We ran RPBE on the (10-10) surface of Ti (P6/mmm) (5.1 Å film) and found that its surface energy is 2.0 J/m2. In experiments on Ti (phase not stated), the mean surface energy is 1.7 J/m² (high temperature, printed temperature unit doubtful).
We ran SevenNet-l3i5 (machine-learned potential) on a (110) slab of chalcopyrite AGSe (I-42d) (4.2 Å thin film) and found that its surface energy is 0.2 J/m2.
When the (001) surface of FeCo3 (P2/m) (8.1 Å film) is calculated with SevenNet-0 (machine-learned potential), the surface energy is 2.0 J/m2.
We ran r2SCAN+D3(BJ) on a (010) slab of ordered In0.5Ga0.5N (Cm) (6.7 Å thin film) (remark: doubtful: it includes the strain energy of another functional's geometry) and found that its surface energy is 1.8 J/m2.
We ran DFT (r2SCAN) on the (110) surface of TiTaSi4 (C2/m) (3.4 Å film) (remark: doubtful: it includes the strain energy of another functional's geometry) and found that its surface energy is 2.0 J/m2.
We ran PET-MAD-S 1.6 (machine-learned potential) on the (11-20) surface of HfZr (P-6m2) (7.9 Å film) and found that its surface energy is 2.0 J/m2.
We ran DFT-PBE on a (010) slab of ordered NbAs0.5P0.5 (Imm2) (6.8 Å thin film) (remark: doubtful: it includes the strain energy of another functional's geometry) and found that its surface energy is 2.4 J/m2.
We ran DFT (r2SCAN) on a (010) slab of MnP-type chromium monophosphide (4.5 Å thin film) (remark: doubtful) and found that its surface energy is 2.2 J/m2.
When a (11-20) slab of wurtzite zinc(II) selenide (4.0 Å thin film) is calculated with DFT-PBEsol, the surface energy is 0.3 J/m2. Experiment gives ZnSe (F-43m) a surface energy of 0.6 J/m² ((110) face, fracture energy, fracture experiments).
We ran SevenNet-l3i5+D3(BJ) (machine-learned potential) on a (010) slab of In2AlP2As (Cm) (6.2 Å thin film) and found that its surface energy is 0.9 J/m2.
When a (0001) slab of Li3Ga2 (R-3m) (18.4 Å thin film) is calculated with WC (remark: doubtful: it includes the strain energy of another functional's geometry), the surface energy is 1.9 J/m2.
When the (100) surface of PtPdSi2 (Pmn21) (3.6 Å film) is calculated with DFT-PBEsol (remark: doubtful: it includes the strain energy of another functional's geometry), the surface energy is 1.4 J/m2.